First-principles data

thermal ALD of molybdenum films on Mo(321) from MoO$_2$I$_2$, with O$_2$ as the second reactant, doses: 10 Pa for 2 s then 100 Pa for 10 s, with 5 s purges by a mean-field microkinetic model on optB88-vdW//rev-vdW-DF2 (worse than guessing on published processes) (remark: this model missed its lab check; every site acts as a step edge in the model; saturation is unsure, as dense layers rebuild the surface; no growth of Mo, with solid MoO2 favoured; that may be false, as this functional puts deposition too far uphill; the precursor alone deposits more if its residues can form a compound) => net Mo growth per cycle (300 °C) 0.00 atoms/nm²